First-principles data

Mo2TiZr3N6(100) (C2/m, No. 12), t_film = 15.5 Å
functional: r2SCAN+D3(BJ)
work function: 4.04 eV

AlIr4(001) (I4/m, No. 87), t_film = 9.6 Å
functional: r2SCAN+SOC
density of states within about 0.2 eV of the Fermi level: 0.869 states/eV per atom

alane (Cmcm, No. 63), V_{H}^× center (site 4 of 4), 72-atom simulation cell, Al-rich chemical potentials
functional: PBEsol+D3(BJ)
remark: doubtful: it includes the strain energy of another functional's geometry
formation energy: 1.36 eV

Co3Fe4Mn (R-3m, No. 166), V_{Co}^× center, supercell size: 32 atoms
functional: AM05
density of states within about 0.4 eV of the Fermi level: 0.833 states/eV per atom
spin polarisation near the Fermi level: 13.09 %
net spin moment of the cell: 69.73 μB
largest spin moment on one atom: 2.817 μB

Pt12RhIr2 (I4/m, No. 87)
functional: PET-OMat-S (machine-learned potential)
elastic constant C44: 85.25 GPa
highest zone-centre vibration of the computed cell: 179.8 cm⁻¹
energy of mixing from RhPt4 and IrPt4 in the I4/m structure: -1.226 meV/atom
Poisson's ratio (Hill average): 0.376
longitudinal speed of sound in a polycrystal: 4.039 km/s
transverse speed of sound in a polycrystal: 1.798 km/s

CoLiCs2C6N6 (Fm-3m, No. 225), C_{i}^× center, supercell size: 32 atoms
functional: HSE06 hybrid DFT
calculated widest gap near the Fermi level: 3.699 eV
calculated gap between filled and empty levels: 3.699 eV
net spin moment of the cell: 2 μB

Cd2Tl3I7(010) (Pbam, No. 55), t_film = 7.4 Å
functional: DFT (PBEsol)
ionization energy: 5.79 eV

PtCo(001) (P4/nmm, No. 129), t_film = 14.4 Å
functional: HSE06 hybrid DFT
remark: doubtful: the cells may be in different spin or electronic states, so their differences needn't come from the stated change
density of states within about 0.2 eV of the Fermi level: 0.344 states/eV per atom
spin polarisation near the Fermi level: -29.63 %
largest spin moment on one atom: 2.270 μB